| formula | space group | system | theory | result | experiment |
|---|---|---|---|---|---|
| Sr6CdHf(BO3)6 | R-3 | - | HSE06, on the structure from r2SCANh | high-frequency dielectric constant (HSE06) 3.01 | - |
| Mg2Cd3Se5 | I-4m2 | - | HSE06 | calculated E_gap 2.2 eV | - |
| ordered In0.875Al0.125As | F-43m | - | r2SCAN | E_f -0.4 eV per atom | - |
| scandium indium sulfide (ScInS3) | I4_1/amd | temperature: 600, bands: hse06, carriers: electrons, doping: 19 | AMSET without the carriers' screening of phonons (r2SCAN's bands fitted to HSE06's, with spin-orbit coupling) | AMSET thermopower at n = 10¹⁹ cm⁻³ and T = 600 K -337 μV K⁻¹; maximum n-type power factor at 600 K (AMSET) 3.5 μW/(cm K²); peak n-type thermoelectric power factor S²σ at 600 K along the most favorable axis, from AMSET 5.2 μW/(cm K²); thermoelectric power factor (PF) anisotropy ratio, best/worst axis, with electron doping optimised for the best axis (AMSET, T = 600 K) 25.2; peak dimensionless figure of merit for electron carriers at 600 K with an assumed phonon thermal conductivity κph 0.18 | - |
| lithium scandium oxide (LiScO2) | I4_1/amd | - | r2SCAN | cell volume per atom 10 Å^3/atom | - |
| calcium zirconium oxide (Ca2Zr3O8) | C2/m | temperature: 300, mass of: Ca, mass: 87.6 | Boltzmann equation in r2SCAN, with Ca's mass set to 87.6 | wave-like tunneling fraction of the lattice thermal conductivity at 300 K from the Boltzmann transport equation in r2SCAN with the mass of one element altered 5.91 %; four-phonon contribution to the total scattering rate of heat-carrying phonons at 300 K with one element's mass modified (BTE, r2SCAN) 4.3 %; phonon mean free path at 50% cumulative lattice thermal conductivity at 300 K (BTE, r2SCAN, one element's mass changed) 49.0 nm; lattice thermal conductivity along the a axis at 300 K from the Boltzmann transport equation in r2SCAN with the atomic mass of one element changed 4.94 W/mK; b-axis lattice thermal conductivity at 300 K (BTE, r2SCAN) with the atomic mass of one element changed 6.16 W/mK; lattice thermal conductivity along the c axis at 300 K (BTE, r2SCAN, one element's mass modified) 6.80 W/mK | - |
| titanium ruthenium silicide (Ti3Ru4Si) | R-3m | (12-38) facet | r2SCAN | surface energy γ 3.0 J/m² | - |
| Y-Pt-In compound YPt2In | P6_3/mmc | - | the Boltzmann equation for a metal (on r2SCAN's electron-phonon coupling, with PBEsol's spin-orbit correction) | r2SCAN electron mean free path at 300 K, including any spin-orbit correction 6.2 nm; phonon-limited electrical resistivity at 300 K (r2SCAN, including any spin-orbit correction) 27.70 μΩ·cm; r2SCAN resistivity of a square wire of width 8 nm at 300 K, including any spin-orbit correction 38.8 μΩ·cm; τ_Drude (300 K, r2SCAN, SOC-corrected where applicable) 9.0 fs; resistivity anisotropy ρ_max/ρ_min 1.49; intrinsic (phonon-limited) resistivity along the easy transport direction at 300 K 24.68 μΩ·cm | - |
| marcasite-type CuSe2 | - | - | anisotropic Eliashberg theory in r2SCAN | anisotropic Eliashberg Tc with the r2SCAN functional (incl. SOC correction, if any) 0.6 K | - |
| copper beryllium gallium selenide (CuBe2GaSe4) | I-42m | - | r2SCAN | calculated density 4.99 g cm⁻³; energy above the convex hull of competing phases 26 meV atom⁻¹; energy of cohesion 3.79 eV per atom | - |
| Sr-Ag-Ga compound Sr3Ag4Ga4 | Immm | (100) facet | r2SCAN | electron work function 3.6 eV | - |
| breyite (CaSiO3) | P-1 | - | r2SCAN+rVV10 | calculated density 3.13 g cm⁻³; energy above the convex hull of competing phases 8 meV atom⁻¹; energy of cohesion 6.41 eV per atom | density 2.937 g/cm³ (wollastonite, triclinic C-1 cell, X-ray density) |
| SrAgGe2 | Cmcm | - | r2SCAN | cell volume per atom 23 Å^3/atom | - |
| Mn4Ta2O9 | P-3c1 | - | r2SCAN with independent particles and HSE06's gap, at 589 nm | optical birefringence at λ = 589 nm (provided ħω is below the direct bandgap) 0.096; refractive index at 589 nm (for photon energies below the direct gap) 2.17 | - |
| KNiAlF6 | Imma | - | r2SCAN+U | calculated density 3.25 g cm⁻³; energy above the convex hull of competing phases 7 meV atom⁻¹ | - |
| BiTeSe | C2/m | - | HSE06+D3 | HSE06-BTE ratio of four-phonon to total scattering for heat-conducting modes at T = 300 K 9.5 %; phonon mean free path at which the normalized cumulative κL reaches 0.5 (BTE with HSE06, T = 300 K) 10.4 nm | - |